First-principles data

At the r²SCAN level, Cl at an interstitial site in MgZnO2 [Pmc2_1, orthorhombic] (an ordered alloy) (remark: the guest may have taken a host atom's site) shows a distance from the Cl atom to its nearest neighbour, Zn (charge +1) of 2.36 Å, a distance from the Cl atom to its nearest neighbour, Zn (charge 0) of 2.35 Å and a distance from the Cl atom to its nearest neighbour, Zn (charge -1) of 2.32 Å.